| Crystal | Space group | System | Theory | Remark | Separation of the zirconium–nitrogen neighbours most extended by the load at 20% applied tensile strain [angstrom] | Separation of the zirconium–nitrogen neighbours most extended by the load at 22.5% applied tensile strain [angstrom] | Separation of the zirconium–nitrogen neighbours most extended by the load at 25% applied tensile strain [angstrom] | Separation of the zirconium–nitrogen neighbours most extended by the load at 27.5% applied tensile strain [angstrom] | Separation of the zirconium–nitrogen neighbours most extended by the load at 30% applied tensile strain [angstrom] | Separation of the zirconium–nitrogen neighbours most extended by the load at 32.5% applied tensile strain [angstrom] |
|---|---|---|---|---|---|---|---|---|---|---|
| ZrN | Fm-3m | constant hydrostatic P = −2 GPa, tension ∥ [111], other σ_ij relaxed, σ and ε referenced to the state under P alone | DFT-r2SCAN | past the first instability in r2SCAN | 2.411 | 2.431 | 2.452 | 2.473 | 2.495 | 2.518 |